Formula	Theory	Energy relative to the starting structure [eV]
Si: silicon with 1 Pd and 2 H added, and 1 Si removed, in charge state −1, structure 8c1053	PBEsol	-0.99
InP: InP with 3 P removed, in charge state +1, structure dfd829	PBEsol	-0.24
SiO2: α-quartz with 1 C, 2 O and 1 H added, and 1 Si removed, in charge state +1, structure 43ee50	DFT (r2SCAN)	-1.77
AlN: AlN with 1 B, 1 Sc and 1 H added, and 2 Al removed, in charge state −1, structure 5a7275	PBEsol	-1.83
Cu: the Cu(100) surface with 1 O and 1 H added, structure 65b68d	PBEsol	-0.94
HfO2: the (−111) surface of monoclinic HfO2 with 3 F and 3 H added, structure 117a1a	PBEsol	-0.58
Ru: the Ru(0001) surface with 2 Cl and 1 Cu added, and 1 Ru removed, structure d6b7ed	PBEsol	-0.30
MoTe2: monolayer MoTe2 with 1 N, 1 O and 1 H added, and 1 Mo removed, structure b692fe	PBEsol	-2.65
In2O3: In2O3 with 2 Ga, 1 O and 1 Si added, and 3 In removed, in charge state −1, structure 408c95	DFT (r2SCAN)	-0.67
MoS2: monolayer MoS2 with 1 Ni and 3 O added, structure 9c5ba9	DFT (r2SCAN)	-4.80
ZrO2: monoclinic ZrO2 with 1 C added and 3 O removed, in charge state −1, structure ccbadf	DFT (r2SCAN)	-0.31
BN: monolayer hexagonal BN with 1 C and 1 O added, and 3 B removed, structure 5c03ec	DFT (r2SCAN)	-10.25
GaAs: GaAs with 3 As added, in charge state −1, structure 31a392	PBEsol	0.23
SiC: 4H-SiC with 1 B and 1 N added, and 1 C removed, structure 4008c5	PBEsol	-2.17
WSe2: monolayer WSe2 with 2 O added and 1 Se removed, structure e770d3	PBEsol	-0.19
MgO: MgO with 1 C and 2 O added, and 2 Mg removed, in charge state −2, structure f2f092	PBEsol	-0.77